Calculated properties

VFeGa in I4mm
functional: DFT (PBEsol)
formation enthalpy: -0.25 eV per atom

Bi3O4At in P4/mmm
functional: HSE06 hybrid DFT
formation enthalpy: -1.13 eV per atom

AuAlSe2 in I-42d
functional: r2SCAN meta-GGA
remark: doubtful: it includes the strain energy of another functional's geometry
formation enthalpy: -0.56 eV per atom

Cs2InH5 in P4/mmm
functional: vdW-DF2
formation enthalpy: -0.12 eV per atom

BeZnSi2As4 in I-42m
functional: HSE06 hybrid DFT
remark: doubtful: it includes the strain energy of another functional's geometry
formation enthalpy: -0.27 eV per atom

TaCoNi2 in Amm2
functional: DFT (PBEsol)
formation enthalpy: -0.36 eV per atom

AuAg in P4/nmm
functional: HSE06 hybrid DFT
remark: doubtful: it includes the strain energy of another functional's geometry
formation enthalpy: 0.01 eV per atom
experimental value: Ag0.5Au0.5 (alloy, Fm-3m): formation enthalpy = -0.95 kcal/mol (solid solution)

B2 CaTe
functional: SCAN
formation enthalpy: -1.49 eV per atom
experimental value: CaTe (NaCl type, Fm-3m): formation enthalpy = -65 kcal/mol (298 K)

La2Ni3MnPb4 in P-4m2
functional: HSE06 hybrid DFT
remark: not the ground state
formation enthalpy: -0.35 eV per atom

Sc2Pt8Bi in P4/mmm
functional: DFT-LDA
remark: doubtful: it includes the strain energy of another functional's geometry
formation enthalpy: -0.77 eV per atom

Li2HgSnS2Te2 in Ama2
functional: DFT-LDA
remark: doubtful: it includes the strain energy of another functional's geometry
formation enthalpy: -0.53 eV per atom

Sr3Al2In4 in C2/m
functional: r2SCAN meta-GGA
formation enthalpy: -0.47 eV per atom

KRuO3 in R-3
functional: r2SCAN meta-GGA
formation enthalpy: -1.38 eV per atom

MgGeZnSe3 in P3m1
functional: DFT-LDA
remark: doubtful: it includes the strain energy of another functional's geometry
formation enthalpy: -0.61 eV per atom

Ag2PdAuSn2 in P4/nmm
functional: DFT (PBEsol)
formation enthalpy: -0.20 eV per atom

Be2Ag4SiGeTe8 in Amm2
functional: r2SCAN meta-GGA
formation enthalpy: -0.14 eV per atom

Ru2NiCu5 in C2/m
functional: DFT (PBEsol)
formation enthalpy: 0.24 eV per atom

LiCaCl3 in Cmc21
functional: rev-vdW-DF2
formation enthalpy: -2.31 eV per atom

CrNb4 in C2/m
functional: HSE06 hybrid DFT
formation enthalpy: 0.28 eV per atom

ZrB12 in Fm-3m
functional: DFT (PBEsol)
formation enthalpy: -0.23 eV per atom

Ti8AgAuIn6 in I4/mmm
functional: DFT (PBEsol)
formation enthalpy: -0.22 eV per atom

SnAl2GeP4 in Fmm2
functional: rMS-RPBEl
formation enthalpy: -0.17 eV per atom

Ti5SnSi2 in I4/mcm
functional: r2SCAN meta-GGA
formation enthalpy: -0.64 eV per atom

Co4PtNi in Pmm2
functional: SevenNet-0 (machine-learned potential)
formation enthalpy: -0.02 eV per atom